formula, space group, system, functional, remark, result
rhombohedral Ba2Rh2Zn, R-3m, "(11-20) slab, 6.7 Å film", r2SCAN, -, electronic DOS in a window of about ±0.2 eV centered on the Fermi energy 0.631 states/eV per atom
rhombohedral HfZr2NbN4, R3m, -, r2SCAN, -, electronic DOS in a window of about ±0.2 eV centered on the Fermi energy 0.354 states/eV per atom
tetragonal KMnTe2, I-4m2, "(100) slab, 10.7 Å film", LDA, -, electronic DOS in a window of about ±0.2 eV centered on the Fermi energy 0.481 states/eV per atom; degree of spin polarisation around E_F 41.48 %; largest on-site spin moment 3.654 Bohr magnetons
Sc2FePt, -, "(110) thin film, about 11 Å thick, with Cu for the outermost Fe", r2SCAN, doubtful, electronic DOS in a window of about ±0.2 eV centered on the Fermi energy 0.360 states/eV per atom
monoclinic Ca3Ni2Ga3, C2/m, "(010) slab, 10.2 Å film", LDA, doubtful, electronic DOS in a window of about ±0.2 eV centered on the Fermi energy 0.529 states/eV per atom
orthorhombic Rh2B, Pnma, "(010) slab, 3.8 Å film", HSE06, -, electronic DOS in a window of about ±0.2 eV centered on the Fermi energy 0.731 states/eV per atom
monoclinic PtAuAg2, C2/m, -, r2SCAN, -, electronic DOS in a window of about ±0.2 eV centered on the Fermi energy 0.358 states/eV per atom; mean carrier speed at the Fermi energy 8.480 10⁵ m/s
PdCu8, -, "(100) thin film, about 12 Å thick ({110} on the underlying cubic axes)", WC, doubtful, electronic DOS in a window of about ±0.2 eV centered on the Fermi energy 0.333 states/eV per atom